Formula	Symmetry	Method	net magnetization [μB/atom]
NbBa2TlO6	Fm-3m	r2SCANh	0.00
Th4BC3	Pm-3m	r2SCAN	0.00
Ir5Ta2Ti	P4/mmm	PBE	0.00
ZrRb2Se3	C2/c	HSEsol	0.00